TASK gives a Si dangling-bond center (•Si≡N3) with its Si replaced by Sb near the interface between SiO2 and the underlying Si3N4 (6.8 Å into the a-Si3N4 from interface 1) (remark: one site in one model; a metastable level in HSE06; the same calculation in HSE06 missed its lab check) an ε(0/-1) − E_VBM, a-Si3N4 of 2.52 eV.